Task: estimate the r2SCAN result for PdIrV2 (P4/mmm) (remark: The state that began with all its spins parallel has lost its moments, and lies 7.5 meV per spin above this order in r2SCAN, which is far less than parallel spins do in the model. So its spins don't follow the model, and none of these values can be relied on).
Answer: Curie Weiss temperature -282 K

Task: estimate the r2SCAN result for the 193Ir Mössbauer spectrum of SrPb2IrO6 (P21/c).
Answer: quadrupole splitting (Ir) -1.26 mm/s, field gradient Vzz (Ir) -8.09 ×10²¹ V/m² and field gradient's asymmetry (Ir) 0.26

Task: estimate the r2SCAN result for barium orthoarsenate (R-3m).
Answer: mean linear thermal expansion (100 K) 11.4 ppm/K, mean linear thermal expansion (200 K) 14.2 ppm/K, mean linear thermal expansion (300 K) 15.2 ppm/K, mean linear thermal expansion (400 K) 15.7 ppm/K, mean linear thermal expansion (500 K) 16.0 ppm/K and mean linear thermal expansion (700 K) 16.3 ppm/K

Task: estimate the r2SCAN result for Na4AuSn (Fmmm).
Answer: field gradient Vzz (Au) -36.5 ×10²¹ V/m², field gradient's asymmetry (Au) 0.13, quadrupole coupling size (Au) 483 MHz and highest NQR line (Au) 242 MHz

Q: What does r2SCAN give for Sn-119 Mossbauer data on SnAuBa4 (C2/c)?
A: The quadrupole splitting (Sn) is -0.63 mm/s, the field gradient Vzz (Sn) is 7.59 ×10²¹ V/m² and the field gradient's asymmetry (Sn) is 0.22.

Q: What does r²SCAN with HSE06 band edges give for a film of Ti3AlC2 on H-terminated diamond(001) (remark: this method failed its lab check)?
A: The hole barrier is 0.29 eV.

Task: estimate the HSE06 + SOC result for n-type carriers in MgBa2F6 (I4/mmm).
Answer: Seebeck coefficient at 300 K (doping 1e+18 per cm³) -442 μV/K, Seebeck coefficient at 300 K (doping 1e+19 per cm³) -249 μV/K, Seebeck coefficient at 300 K (doping 1e+20 per cm³) -92 μV/K and Seebeck coefficient at 300 K (doping 1e+21 per cm³) -31 μV/K

Q: What does r²SCAN with HSE06's shift give for amorphous Ge35Sb5Te60 (remark: a learned potential made the glass; this method failed a lab check: Tauc gap, between like materials)?
A: The calculated Tauc gap is 0.430 eV.

Task: estimate the r²SCAN+rVV10 result for the 2D heterostructure MoO3/HfNBr (remark: unreliable, as it has next to no gap).
Answer: spacing 2.951 Å and interface dipole 0.399 eV

Q: What does HSE06 give for Nb substituting for Sn in chalcopyrite zinc tin antimonide?
A: The transition level above valence band (0/-1) is 0.21 eV and the transition level below conduction band (0/-1) is 0.36 eV.

Task: estimate the r2SCAN result for amorphous Al0.8Er0.2O1.5 on monolayer WSe2 (remark: a learned potential made the glass; this method failed its lab check).
Answer: insulator density 4.313 g/cm³ and insulator's optical permittivity 2.882

Task: estimate the r²SCAN + SOC result for VOCl (Pmmn).
Answer: orbital moments (spins along [110], V) -0.032 μB and orbital moments (spins along [1 −0.77 0], V) -0.032 μB